## AgBC₄N₄ (P4̄3m, no. 215), -2% strain applied along the [001] axis
LDA results
theoretical minimum direct band gap: 4.310 eV

## SnSi₂ (I4₁/amd, no. 141), in the GeSi₂ lattice
HSE06 results
remark: doubtful
theoretical minimum direct band gap: 0.341 eV

## Li₂RbH₃ (Immm, no. 71)
HSE06 results
theoretical minimum direct band gap: 4.884 eV

## NbLi₃O₄ (I4/mmm, no. 139)
DSH results
theoretical minimum direct band gap: 3.621 eV

## LiZrPtGa (F-43m), +1.5% biaxial strain in the (001) plane
r²SCAN results
theoretical minimum direct band gap: 1.943 eV

## InSc₂N₃ (P3̄m1, no. 164), under biaxial strain of -3.6% in the (0001) plane, other dimensions fixed
evGW@r2SCAN results
theoretical minimum direct band gap: 3.485 eV

## Al₂GaIn₃N₆ (P3m1, no. 156), +1.2% equibiaxial strain in (0001)
DD-r2SCANH results
theoretical minimum direct band gap: 1.996 eV

## YHBr₂ (P6₃/mmc, no. 194)
HSE06+D3(BJ) results
theoretical minimum direct band gap: 4.608 eV
hole eff. mass (directional harmonic avg.): 1.102 m0
Voigt–Reuss–Hill shear modulus: 21.63 GPa
VRH Young's modulus: 53.47 GPa
elastic constant C11: 108.7 GPa
elastic constant C12: 25.09 GPa